DFT results

At the r2SCAN+rVV10 level, InGeSe3 [P-31m] shows a κ_L along the highest-κ direction at 300 K (r2SCAN, BTE) of 4.56 W/mK.
According to DFT (r2SCAN), CdZnBr4 [I41cd] (temperature: 300) has a κ_L along the highest-κ direction at 300 K (r2SCAN, BTE) of 0.26 W/mK, an isotopically pure average lattice thermal conductivity at 300 K (r2SCAN, BTE) of 0.21 W/mK, a four-phonon (4ph) share of scattering among the phonons responsible for heat transport at 300 K from the Peierls–Boltzmann equation in r2SCAN of 20.3 %, a r2SCAN BTE mean free path Λ_50 at 50% thermal conductivity accumulation at 300 K of 10.4 nm, a phononic thermal conductivity κ_ph parallel to the crystallographic a axis at 300 K from the BTE at the r2SCAN level of 0.19 W/mK and a lattice thermal conductivity along the b axis at 300 K (BTE, r2SCAN) of 0.19 W/mK.
At the r2SCAN+rVV10 level, Ba2CaSb2 [Pnma] (temperature: 300) shows a κ_L along the highest-κ direction at 300 K (r2SCAN, BTE) of 0.68 W/mK, an isotopically pure average lattice thermal conductivity at 300 K (r2SCAN, BTE) of 0.53 W/mK, a four-phonon (4ph) share of scattering among the phonons responsible for heat transport at 300 K from the Peierls–Boltzmann equation in r2SCAN of 14.0 %, a r2SCAN BTE mean free path Λ_50 at 50% thermal conductivity accumulation at 300 K of 7.1 nm, a phononic thermal conductivity κ_ph parallel to the crystallographic a axis at 300 K from the BTE at the r2SCAN level of 0.38 W/mK and a lattice thermal conductivity along the b axis at 300 K (BTE, r2SCAN) of 0.68 W/mK.
At the r2SCAN+rVV10 level, Ag3Au3Ta2Te8 [R3m] (temperature: 300) shows a κ_L along the highest-κ direction at 300 K (r2SCAN, BTE) of 1.48 W/mK, an isotopically pure average lattice thermal conductivity at 300 K (r2SCAN, BTE) of 1.48 W/mK, a four-phonon (4ph) share of scattering among the phonons responsible for heat transport at 300 K from the Peierls–Boltzmann equation in r2SCAN of 26.0 %, a r2SCAN BTE mean free path Λ_50 at 50% thermal conductivity accumulation at 300 K of 62.3 nm, a phononic thermal conductivity κ_ph parallel to the crystallographic a axis at 300 K from the BTE at the r2SCAN level of 1.47 W/mK and a lattice thermal conductivity along the b axis at 300 K (BTE, r2SCAN) of 1.47 W/mK.
At the DFT (r2SCAN) level, WO3 [Aem2] (temperature: 300) shows a κ_L along the highest-κ direction at 300 K (r2SCAN, BTE) of 7.48 W/mK, an isotopically pure average lattice thermal conductivity at 300 K (r2SCAN, BTE) of 4.79 W/mK, a four-phonon (4ph) share of scattering among the phonons responsible for heat transport at 300 K from the Peierls–Boltzmann equation in r2SCAN of 9.3 %, a r2SCAN BTE mean free path Λ_50 at 50% thermal conductivity accumulation at 300 K of 13.9 nm, a phononic thermal conductivity κ_ph parallel to the crystallographic a axis at 300 K from the BTE at the r2SCAN level of 3.23 W/mK and a lattice thermal conductivity along the b axis at 300 K (BTE, r2SCAN) of 7.48 W/mK.
At the DFT (r2SCAN) level, wurtzite AlSb (temperature: 300) shows a κ_L along the highest-κ direction at 300 K (r2SCAN, BTE) of 51.35 W/mK, an isotopically pure average lattice thermal conductivity at 300 K (r2SCAN, BTE) of 52.92 W/mK, a four-phonon (4ph) share of scattering among the phonons responsible for heat transport at 300 K from the Peierls–Boltzmann equation in r2SCAN of 24.5 %, a r2SCAN BTE mean free path Λ_50 at 50% thermal conductivity accumulation at 300 K of 281.7 nm, a phononic thermal conductivity κ_ph parallel to the crystallographic a axis at 300 K from the BTE at the r2SCAN level of 51.35 W/mK and a lattice thermal conductivity along the b axis at 300 K (BTE, r2SCAN) of 51.35 W/mK. In the lab, AlSb (zincblende, F-43m) shows a thermal conductivity of 57 W/(m K) (298 K).
At the DFT (r2SCAN) level, BeGaBO4 [I212121] shows a κ_L along the highest-κ direction at 300 K (r2SCAN, BTE) of 34.46 W/mK and a phonon thermal conductivity divided by linear expansion coefficient at 300 K from r2SCAN of 9.85 MW/m.
According to r2SCAN+rVV10, Sc10O6Se9 [C2/m] (temperature: 300) has a κ_L along the highest-κ direction at 300 K (r2SCAN, BTE) of 4.87 W/mK, an isotopically pure average lattice thermal conductivity at 300 K (r2SCAN, BTE) of 4.69 W/mK, a four-phonon (4ph) share of scattering among the phonons responsible for heat transport at 300 K from the Peierls–Boltzmann equation in r2SCAN of 3.8 %, a r2SCAN BTE mean free path Λ_50 at 50% thermal conductivity accumulation at 300 K of 50.4 nm, a phononic thermal conductivity κ_ph parallel to the crystallographic a axis at 300 K from the BTE at the r2SCAN level of 4.72 W/mK and a lattice thermal conductivity along the b axis at 300 K (BTE, r2SCAN) of 4.40 W/mK.